First-principles data

compound	symmetry	system	theory	remark	conduction-band effective mass [m0]
In4Ga4S3Se5	P3m1	-	r2SCAN+D3(BJ)	-	0.16
Ge2SiN4	Cc	at 4 GPa	PBE+D3(BJ)	-	0.32
Hf$_{3}$Ti$_{2}$O$_{10}$	I4/mmm, No. 139	on the lattice of Hf3Zr2O10	r2SCAN	-	2.34
β-quartz GeO$_{2}$	-	-	mBJ	-	0.47
Cu$_{4}$In$_{3}$AlO$_{8}$	C2/m, No. 12	+1.5% biaxial strain in the (001) plane	vdW-DF-cx	-	0.46
PbGeO$_{2}$	Pnma, No. 62	on the lattice of CdGeO2	LDA	-	0.40
Ga$_{5}$ScN$_{6}$	R3, No. 146	-	PBEsol	-	0.21
W$_{2}$S$_{3}$Se	Cm, No. 8	at 1 GPa	PBE+D3(BJ)	doubtful	0.49
La$_{2}$O$_{2}$Se	P-3m1, No. 164	+1% uniaxial strain along [0001]	TPSS	doubtful	0.87
BaSrZr2O6	Pmm2	+0.75% biaxial strain in the (001) plane	PBE	-	0.58
In$_{4}$SeS$_{3}$	P1, No. 1	-1.5% biaxial strain in the (001) plane	r2SCAN+D3(BJ)	-	0.30
SnWO5	Cc	at 4 GPa	PBEsol	doubtful	1.29
HfPtS$_{2}$Se$_{2}$	P3m1, No. 156	+2% uniaxial strain along [1-100]	r2SCAN+D3(BJ)	doubtful: the result may have an error that comes from the set-up or the analysis	0.55
HfPtS$_{4}$	P3m1, No. 156	-	LDA (VWN)	-	0.54
Ga$_{6}$NP$_{5}$	C222, No. 21	+2.4% biaxial strain in the (001) plane	GLLB-SC	-	0.12
PbHfO3	Pbam	-0.5% uniaxial strain along [010]	PBE	-	0.34
ZrGeO$_{4}$	Cmmm, No. 65	-	LDA	-	0.34
InI	Cmcm, No. 63	-1.6% uniaxial strain along [010]	PBEsol	-	0.19
Na2AgBi3S6	C2/m	+1% biaxial strain in the (001) plane	LDA	-	0.21
WMoTe$_{4}$	P-6m2, No. 187	-	rev-vdW-DF2	-	0.46
ordered In0.2Ga0.2Al0.6P	Imm2	using the InGaAl3As5 cell parameters	PBEsol	-	0.12
BaTiV$_{2}$O$_{8}$	I-4m2, No. 119	-	r2SCAN	-	1.19
Sn3S4Se2	P3m1	-	revPBE	-	0.37
Sr3Si2As4	C2/c	-	r2SCAN	-	0.42
GaAl$_{3}$N$_{4}$	P-43m, No. 215	-0.8% biaxial strain in the (001) plane	PBE+D3	-	0.42
BaTi$_{2}$O$_{5}$	C2/m, No. 12	-	PBE	-	0.86
Hf3SnO8	Amm2	-	PBEsol	-	0.52
demicheleite-(Br) (BiSBr)	-	+3.6% uniaxial strain along [010]	r2SCAN+D3(BJ)	-	0.45
Na$_{5}$Cl$_{4}$Br	R-3m, No. 166	+1.2% biaxial strain in the (0001) plane	PBEsol	-	0.37
Sn$_{2}$GeSiO$_{8}$	Pm, No. 6	-1.5% biaxial strain in the (001) plane	LDA	-	0.26
Ga$_{2}$Al$_{3}$BN$_{6}$	P3m1, No. 156	-	PBE	-	0.29
Sr$_{2}$HfTiO$_{6}$	I4/m, No. 87	-	PBEsol	doubtful	0.77